1. Ag3BiSe3 in R3c, rhombohedral: r²SCAN mass per unit volume 7.29 g/cm^3, energy above the convex hull of competing phases 28 meV/atom, cohesive energy per atom 2.85 eV per atom
2. Cs3BP2 in C2/c, monoclinic: the study of doping limits (r2SCAN, against HSE06's band edges) n-type doping limit (E_CBM − E_F) -0.10 eV, lowest Fermi level attainable by p-type doping, referenced to the VBM 0.20 eV, lower of the n-type and p-type doping limits -0.10 eV
3. Tm4ZrN5 in I4/m, tetragonal: r²SCAN (remark: 100% if the elements aren't told apart) percentage of total facet area from the dominant form in the equilibrium morphology 66 %
4. CaYNi in Cmcm, orthorhombic: r²SCAN mass per unit volume 3.82 g/cm^3, energy above the convex hull of competing phases 26 meV/atom, cohesive energy per atom 3.84 eV per atom, electronic density of states at the Fermi level N(E_F) 0.71 per eV per atom
5. Ti3SnO7 in P21/m: r²SCAN total magnetic moment per atom 0.0 μB/atom
6. Zn12ZrGe5O24 in P1, (10-2) surface: r²SCAN surface energy γ 1.1 J/m²
7. O3-potassium chromium disulfide: r2SCAN+rVV10 compression modulus 64 GPa
8. BaGe2P2 in P42mc, tetragonal, (110) facet: r2SCAN+rVV10 (remark: may be polar) surface energy γ 0.9 J/m²